Calculated properties

Within r2SCAN+rVV10, the reaction O-H* + HfCp(NMe2)3 → O-Hf(C5H5)(NMe2)2* + HNMe2 (HfCp(NMe2)3 = (cyclopentadienyl)tris(dimethylamido)hafnium) on hydroxylated monoclinic HfO2(-111), with 2.3 terminal OH and 2.3 bridging OH per nm² (1.31 nm² cell) is found to have a d_TS(H–N) of the bond formed in the reaction of 1.49 Å, a d_TS(Hf–O) of the bond formed in the reaction of 2.28 Å, a d_TS(O–H) of the bond cleaved in the reaction of 1.08 Å, a d_TS(Hf–N) of the bond cleaved in the reaction of 2.19 Å, a lower bound on the imaginary frequency along the reaction coordinate at the transition state of 120 1/cm and a zero-point correction to the TS energy referenced to the separated reactants of -0.02 eV.